Ga₄AlN₄As [R3m] by PET-OMAD-S (machine-learned potential) (remark: without LO-TO splitting) -> top zone-centre optical mode 659 1/cm
Ca₄AsSbO [I4mm], -0.8% (100) biaxial strain by HSE06 hybrid DFT (remark: without LO-TO splitting) -> top zone-centre optical mode 393 1/cm